Compound & Symmetry & Case & Functional & Remark & Result \\
\hline
triclinic Cs18Ti4O17 & P-1 & O self-interstitial & r²SCAN & - & binding energy Eb of one inserted O atom 1.14 eV; V(host + one O atom) − V(host) 11.7 Å3; change in total magnetization of the cell upon insertion of one O atom 0.00 Bohr magnetons \\
cubic Nb3Ir & Pm-3n & O at an interstitial site & r²SCAN & - & binding energy Eb of one inserted O atom 1.94 eV; V(host + one O atom) − V(host) 9.6 Å3; change in total magnetization of the cell upon insertion of one O atom 0.00 Bohr magnetons \\
tetragonal Zr5Si4 & P4_12_12 & O at an interstitial site & r²SCAN & - & binding energy Eb of one inserted O atom 3.52 eV; V(host + one O atom) − V(host) 7.7 Å3; change in total magnetization of the cell upon insertion of one O atom 0.00 Bohr magnetons \\
rhombohedral Ti3Os5Ge2 & R-3m & O at an interstitial site & BEEF-vdW & in a cell of 30 atoms, may include the filling of a band & binding energy Eb of one inserted O atom 0.17 eV \\
hexagonal Zr5As4 & P6_3/mcm & O at an interstitial site & r²SCAN & - & binding energy Eb of one inserted O atom 2.62 eV; V(host + one O atom) − V(host) 17.6 Å3; change in total magnetization of the cell upon insertion of one O atom 0.00 Bohr magnetons \\
monoclinic La4YON4 & C2/m & O self-interstitial & r2SCAN+rVV10 & - & binding energy Eb of one inserted O atom 3.46 eV; V(host + one O atom) − V(host) 14.6 Å3; change in total magnetization of the cell upon insertion of one O atom 0.00 Bohr magnetons \\
C54 TiGe2 & Fddd & O at an interstitial site & r²SCAN & - & binding energy Eb of one inserted O atom 0.87 eV; V(host + one O atom) − V(host) 13.8 Å3; change in total magnetization of the cell upon insertion of one O atom 0.00 Bohr magnetons \\
cubic Zr3Ga & Pm-3n & O at an interstitial site & r²SCAN & - & binding energy Eb of one inserted O atom 4.63 eV; V(host + one O atom) − V(host) 12.6 Å3; change in total magnetization of the cell upon insertion of one O atom -1.65 Bohr magnetons \\
orthorhombic Ti4GaGe & Pmma & O at an interstitial site & r²SCAN & - & binding energy Eb of one inserted O atom 3.72 eV; V(host + one O atom) − V(host) 8.4 Å3; change in total magnetization of the cell upon insertion of one O atom -3.05 Bohr magnetons \\
hexagonal Zr5Ge4 & P6_3/mcm & O at an interstitial site & r²SCAN & - & binding energy Eb of one inserted O atom 2.32 eV; V(host + one O atom) − V(host) 10.7 Å3 \\
trigonal Ti5Os4 & P-3m1 & O at an interstitial site & r²SCAN & - & binding energy Eb of one inserted O atom 2.37 eV; V(host + one O atom) − V(host) 8.4 Å3; change in total magnetization of the cell upon insertion of one O atom 0.00 Bohr magnetons \\
NiAs-type TiSb & P63/mmc & interstitial O & r²SCAN & - & binding energy Eb of one inserted O atom 2.17 eV; V(host + one O atom) − V(host) 14.3 Å3; change in total magnetization of the cell upon insertion of one O atom 0.00 Bohr magnetons \\
orthorhombic Hf6MnOs5 & Immm & O at an interstitial site & r²SCAN & - & binding energy Eb of one inserted O atom 3.18 eV; V(host + one O atom) − V(host) 9.0 Å3; change in total magnetization of the cell upon insertion of one O atom 1.98 Bohr magnetons \\
orthorhombic TiFeGe & Pnma & O at an interstitial site & r²SCAN & - & binding energy Eb of one inserted O atom 1.73 eV; V(host + one O atom) − V(host) 8.8 Å3; change in total magnetization of the cell upon insertion of one O atom 0.53 Bohr magnetons \\
tetragonal Nb2CrB2 & P4/mbm & O at an interstitial site & r²SCAN & - & binding energy Eb of one inserted O atom 2.39 eV; V(host + one O atom) − V(host) 5.7 Å3; change in total magnetization of the cell upon insertion of one O atom 1.79 Bohr magnetons \\
tetragonal Rb2Ba22Si8O39 & P4/m & O self-interstitial & r²SCAN & may include the filling of a band & binding energy Eb of one inserted O atom 1.40 eV \\